one fluorine atom incorporated on the titanium sublattice of TiSi at 3.1 Å below the Si/Ti-terminated (210) face, axes b < c < a, F relaxes off the site by rev-vdW-DF2 (remark: this method missed its lab check on pure metals) => substitutional formation energy E_f (μ_F from gaseous HF minus 1/2 H2, μ_Ti from bulk solid Ti) 3.22 eV, segregation energy E_seg with respect to the same type of site at a depth of 5.1 Å (negative if this site is favoured) -0.64 eV
substitutional Ru at a site 3.7 Å below the Cu(110) surface by BEEF-vdW on rescaled rev-vdW-DF2 geometries (remark: the same calculation in rev-vdW-DF2 missed its lab check on pure metals) => E_f(Ru_Cu) with respect to solid Ru and Cu 0.86 eV
one fluorine atom substituting for silicon in the uppermost plane of the silicon-terminated (112) face of tetragonal WSi2, F moves off-site on relaxation by r²SCAN+rVV10 on rescaled rev-vdW-DF2 geometries (remark: the same calculation in rev-vdW-DF2 missed its lab check on pure metals) => substitutional formation energy E_f (μ_F from gaseous HF minus 1/2 H2, μ_Si from bulk solid Si) -0.33 eV, segregation energy E_seg with respect to the same type of site at a depth of 4.4 Å (negative if this site is favoured) -3.81 eV
single As-for-Mo substitution 4.1 Å under the terminating Si plane of Mo3Si(110) by BEEF-vdW on rescaled rev-vdW-DF2 geometries (remark: the same calculation in rev-vdW-DF2 missed its lab check on pure metals) => E_form(As_Mo) with respect to AsH3(g) − 3/2 H2(g) and solid Mo 1.11 eV
Mo in place of one Co atom in the top plane of the ferromagnetic Co(0001) surface by r²SCAN+rVV10 on rescaled rev-vdW-DF2 geometries (remark: the same calculation in rev-vdW-DF2 missed its lab check on pure metals) => incorporation energy of Mo in place of Co with respect to crystalline Mo and ferromagnetic crystalline Co 1.37 eV, segregation energy E_seg with respect to the same type of site at a depth of 4.0 Å (negative if this site is favoured) 0.15 eV
Cu-for-Ta substitution in amorphous Ta4N, site average by PBEsol on r²SCAN geometries (remark: not checked against measurements; a learned potential made the glass) => substitution energy with bulk Cu and bulk Ta as reference states 1.04 eV
substitutional Mo at a site 1.8 Å below the Rh(100) surface by r²SCAN+rVV10 on rescaled rev-vdW-DF2 geometries (remark: the same calculation in rev-vdW-DF2 missed its lab check on pure metals) => E_f(Mo_Rh) with respect to solid Mo and Rh -1.30 eV, segregation energy E_seg with respect to the same type of site at a depth of 3.7 Å (negative if this site is favoured) -0.50 eV
substitutional Ti at a site 3.0 Å below the Mo(100) surface by rev-vdW-DF2 (remark: this method missed its lab check on pure metals) => E_f(Ti_Mo) with respect to solid Ti and Mo -0.90 eV, segregation energy E_seg with respect to the same type of site at a depth of 4.6 Å (negative if this site is favoured) -0.33 eV
single C-for-Ni substitution 1.4 Å under the terminating Al plane of NiAl(100), C moves off-site on relaxation by rev-vdW-DF2 (remark: this method missed its lab check on pure metals; the clean slab may be magnetic) => formation energy of substitutional C from gaseous CH4, yielding 2 H2(g) and ferromagnetic bulk Ni 1.99 eV
single Ga-for-Ru substitution in the terminating Al/Ru plane of RuAl(110) by RPBE on rescaled rev-vdW-DF2 geometries (remark: the same calculation in rev-vdW-DF2 missed its lab check on pure metals) => E_form(Ga_Ru) with respect to GaH3(g) − 3/2 H2(g) and solid Ru -2.00 eV, segregation energy E_seg with respect to the same type of site at a depth of 4.2 Å (negative if this site is favoured) -1.44 eV
one iridium atom incorporated on the silicon sublattice in the outermost plane of the silicon-terminated (111) face of CoSi2, Ir moves off-site on relaxation by RPBE on rescaled rev-vdW-DF2 geometries (remark: the same calculation in rev-vdW-DF2 missed its lab check on pure metals; the thin clean slab is slightly more stable with its upper planes slid) => E_f(Ir_Si) with respect to solid Ir and Si 0.28 eV, segregation energy E_seg with respect to the same type of site at a depth of 6.1 Å (negative if this site is favoured) 0.00 eV
Ag-for-W substitution in amorphous WSi2, site average by PBEsol on r²SCAN geometries (remark: not checked against measurements; a learned potential made the glass) => substitution energy with bulk Ag and bulk W as reference states 1.78 eV
one tungsten atom incorporated on the rhodium sublattice of RhAl at 4.3 Å below the Al/Rh-terminated (110) face by RPBE on rescaled rev-vdW-DF2 geometries (remark: the same calculation in rev-vdW-DF2 missed its lab check on pure metals) => E_f(W_Rh) with respect to solid W and Rh 3.39 eV
single Ag-for-Si substitution in the terminating Ni/Si plane of NiSi(111), shortest axis b, longest axis c by r²SCAN+rVV10 on rescaled rev-vdW-DF2 geometries (remark: the same calculation in rev-vdW-DF2 missed its lab check on pure metals) => E_f(Ag_Si) with respect to solid Ag and Si 0.84 eV, segregation energy E_seg with respect to the same type of site at a depth of 4.9 Å (negative if this site is favoured) -1.17 eV
Si-terminated MnP-type RhSi(011) with N substituted for one Rh atom 0.5 Å below the surface, lattice parameters b < a < c, N moves off the lattice site on relaxation by r²SCAN+rVV10 on rescaled rev-vdW-DF2 geometries (remark: the same calculation in rev-vdW-DF2 missed its lab check on pure metals) => E_form(N_Rh) with respect to NH3(g) − 3/2 H2(g) and solid Rh 3.04 eV, segregation energy E_seg with respect to the same type of site at a depth of 3.3 Å (negative if this site is favoured) -0.54 eV
substitutional F on one Si site 4.2 Å below the Si-terminated TaSi2(10-12) surface by RPBE on rescaled rev-vdW-DF2 geometries (remark: the same calculation in rev-vdW-DF2 missed its lab check on pure metals) => substitutional formation energy E_f (μ_F from gaseous HF minus 1/2 H2, μ_Si from bulk solid Si) 3.38 eV
Al-terminated γ-TiAl(110) with one Ti atom replaced by Mo at a depth of 4.2 Å, planes indexed using the cell with four atoms by rev-vdW-DF2 (remark: this method missed its lab check on pure metals) => E_f(Mo_Ti) with respect to solid Mo and Ti 0.32 eV
Br in place of one Ir atom 2.3 Å below the Al/Ir-terminated IrAl(110) surface by BEEF-vdW on rescaled rev-vdW-DF2 geometries (remark: the same calculation in rev-vdW-DF2 missed its lab check on pure metals) => substitutional formation energy E_f (μ_Br from gaseous HBr minus 1/2 H2, μ_Ir from bulk solid Ir) 5.03 eV, segregation energy E_seg with respect to the same type of site at a depth of 4.4 Å (negative if this site is favoured) -1.23 eV
I_Ni in FM Ni(111) (site depth 2.0 Å) by BEEF-vdW on rescaled rev-vdW-DF2 geometries (remark: the same calculation in rev-vdW-DF2 missed its lab check on pure metals) => substitution energy with I referenced to HI(g) − ½ H2(g) and Ni to ferromagnetic bulk Ni 2.40 eV, segregation energy E_seg with respect to the same type of site at a depth of 4.0 Å (negative if this site is favoured) 0.05 eV
substitutional Ru on one Si site 4.5 Å below the Si-terminated IrSi(011) surface, shortest axis b, longest axis c by RPBE on rescaled rev-vdW-DF2 geometries (remark: the same calculation in rev-vdW-DF2 missed its lab check on pure metals; a whole plane shifted sideways, so it may depend on the slab's size) => E_f(Ru_Si) with respect to solid Ru and Si 3.02 eV
substitutional Ag on one Al site 5.4 Å below the Al-terminated Al3Ti(110) surface by rev-vdW-DF2 (remark: this method missed its lab check on pure metals) => E_f(Ag_Al) with respect to solid Ag and Al 0.97 eV
F_Cu defect 3.5 Å beneath the Al-terminated (001) surface of θ-CuAl2, F moves off-site on relaxation by r²SCAN+rVV10 on rescaled rev-vdW-DF2 geometries (remark: the same calculation in rev-vdW-DF2 missed its lab check on pure metals) => substitutional formation energy E_f (μ_F from gaseous HF minus 1/2 H2, μ_Cu from bulk solid Cu) 0.88 eV
substitutional Hf at a site 3.9 Å below the Pd(100) surface by rev-vdW-DF2 (remark: this method missed its lab check on pure metals) => E_f(Hf_Pd) with respect to solid Hf and Pd -4.16 eV
W in place of one Ir atom 4.6 Å below the stepped Ir(211) surface by rev-vdW-DF2 (remark: this method missed its lab check on pure metals) => E_f(W_Ir) with respect to solid W and Ir -1.08 eV
Y on Ti's site in amorphous Ti42C17N41, mean over sites by PBEsol on r²SCAN geometries (remark: not checked against measurements; a learned potential made the glass) => substitution energy with bulk Y and bulk Ti as reference states 1.27 eV
Cl in place of one Sc atom 2.6 Å below the Sc-terminated ScSi(010) surface, axes c < a < b, Cl relaxes off the site by rev-vdW-DF2 (remark: this method missed its lab check on pure metals; run without spin, though it may be magnetic; a whole plane shifted sideways, so it may depend on the slab's size) => substitutional formation energy E_f (μ_Cl from gaseous HCl minus 1/2 H2, μ_Sc from bulk solid Sc) 3.56 eV
Mo/Si-terminated tetragonal MoSi2(110) with one Mo atom at 0.1 Å depth replaced by P, P moves off-site on relaxation by rev-vdW-DF2 (remark: this method missed its lab check on pure metals; metastable, as the impurity lies lower away from the site) => E_form(P_Mo) with respect to PH3(g) − 3/2 H2(g) and solid Mo 0.73 eV, segregation energy E_seg with respect to the same type of site at a depth of 4.6 Å (negative if this site is favoured) -3.42 eV
one hydrogen atom incorporated on the silicon sublattice of CoSi at 3.0 Å below the Co/Si-terminated (100) face, H sits at the side of the vacancy, whose formation is included by r²SCAN+rVV10 on rescaled rev-vdW-DF2 geometries (remark: the same calculation in rev-vdW-DF2 missed its lab check on pure metals; the slab may have a lower magnetic state; the clean slab may be magnetic) => substitution energy (H taken from gaseous ½ H2, Si returned to solid Si) 2.17 eV
substitutional Mo at the Ru site 0.2 Å below the Ru/Si-terminated (110) surface of CsCl-type RuSi by rev-vdW-DF2 (remark: this method missed its lab check on pure metals) => E_f(Mo_Ru) with respect to solid Mo and Ru 0.96 eV, segregation energy E_seg with respect to the same type of site at a depth of 4.2 Å (negative if this site is favoured) -0.14 eV
As in place of one Ru atom 2.3 Å below the stepped Ru(10-15) surface by BEEF-vdW on rescaled rev-vdW-DF2 geometries (remark: the same calculation in rev-vdW-DF2 missed its lab check on pure metals) => E_form(As_Ru) with respect to AsH3(g) − 3/2 H2(g) and solid Ru -0.32 eV, segregation energy E_seg with respect to the same type of site at a depth of 3.9 Å (negative if this site is favoured) -0.36 eV
one platinum atom incorporated on the aluminum sublattice in the outermost plane of the aluminum-terminated (110) face of Al3Ta by RPBE on rescaled rev-vdW-DF2 geometries (remark: the same calculation in rev-vdW-DF2 missed its lab check on pure metals) => E_f(Pt_Al) with respect to solid Pt and Al -0.84 eV, segregation energy E_seg with respect to the same type of site at a depth of 5.3 Å (negative if this site is favoured) -0.05 eV
F in place of one Si atom 4.6 Å below the Si/Ti-terminated C54-TiSi2(131) surface, axes a < b < c by rev-vdW-DF2 (remark: this method missed its lab check on pure metals) => substitutional formation energy E_f (μ_F from gaseous HF minus 1/2 H2, μ_Si from bulk solid Si) 1.89 eV